{"formula": "Ba2SrZn3O6", "sg": "C2", "xc": "PBEsol+U", "remark": "doubtful: it includes the strain energy of another functional's geometry", "energy of mixing from BaZnO2 and SrZnO2 in the P3121 structure [meV/atom]": 2.141}